HSE06 run on hexagonal strontium nitride chloride (Sr₂NCl) [P6₃/mmc] finished: calculated smallest direct gap = 3.039 eV
MACE-MPA-0 (machine-learned potential) run on monoclinic ordered Hf₀.₇₅Zr₀.₂₅B [Cm] finished: bulk modulus = 172 GPa
r²SCAN run on tetragonal LaTiPd₂ [P4/mmm] finished: formation energy = -0.6 eV per atom
HSE06 run on MgHfNi2 [Cmmm] finished: calculated band gap = 0.0 eV
HISS run on monoclinic Mg₂CdSc₆In₃ [C2/m] finished: density of states within about 0.4 eV of the Fermi level = 0.480 states/eV per atom
r²SCAN run on orthorhombic ordered Cs₀.₅Rb₁.₅CoO₂ [Amm2] finished: calculated band gap = 0.6 eV
r²SCAN run on Sc2Sn [P63/mmc], on the lattice of Ti2Sn finished: resistivity times mean free path, ρλ (along c) = 5.459 10⁻¹⁶ Ω m²
PBEsol run on tetragonal KAcSnPbSe₄ [I4̄m2] finished: formation energy = -1.1 eV per atom
r²SCAN run on orthorhombic ordered Mg₀.₄Cd₀.₂Zn₀.₄Se [Imm2] finished: density = 4.505 g/cm³, mean distance to the nearest neighbour = 2.518 Å, lattice constant a = 4.139 Å, lattice constant b = 4.143 Å, lattice constant c = 29.52 Å, mean distance from the Se site to its 4 nearest neighbours = 2.544 Å
LDA run on Li3SbS4 [P-43m], -0.5% biaxial strain in the (001) plane (remark: doubtful) finished: mean electronic relative permittivity = 4.655, long-wavelength refractive index (mean over directions) = 2.158
PET-MAD-S 1.6 (machine-learned potential) run on orthorhombic Ag₂HgGeSe₂Te₂ [Fmm2], uniaxial strain ∥ [100]: -3% finished: volume = 29 Å³ per atom
r2SCAN+D3(BJ)-ATM run on monoclinic Ca₅MgS₆ [C2/m] finished: volume = 22 Å³ per atom